First-principles data

According to r2SCAN+D3(BJ)-ATM, half-Heusler RhTiSb (110) (4.3 Å film) has a computed band gap of 0.35 eV.
According to rVV10, ordered GeSe0.25Te0.125S0.625 in No. 8 has a computed band gap of 0.54 eV.
According to HISS, CoV5 (010) in No. 65 (18.3 Å film) has a computed band gap of 0.00 eV.
According to N12, Y5GaSe4 in I4/m has a computed band gap of 0.00 eV.
At the N12-SX level, PbBa2 in No. 62 shows a computed band gap of 0.25 eV.
At the r²SCAN level, Cd5SSe4 in Immm (remark: doubtful: the gap is so narrow that the bands may be crossed or inverted) shows a computed band gap of 0.03 eV.
At the GGA-PBEsol level, WMg3N4 in No. 12 shows a computed band gap of 1.71 eV.
According to HISS, a film with its surfaces parallel to the (100) planes of Nb3Ti7 (about 13 Å thick (on the ordered crystal's own axes)) has a computed band gap of 0.00 eV.
According to HSE, Nb2Si (100) in No. 140 (6.1 Å film) has a computed band gap of 0.00 eV.
According to r2SCAN+rVV10, ordered TiMoSe3.5Te0.5 in No. 6 has a computed band gap of 0.00 eV.
According to PBE0, BiGaIr2Nb2 in No. 122 has a computed band gap of 1.77 eV.
According to PBEsol+DMFT, Cu2FeMnTe4 in No. 111 (remark: not the ground state) has a computed band gap of 0.00 eV.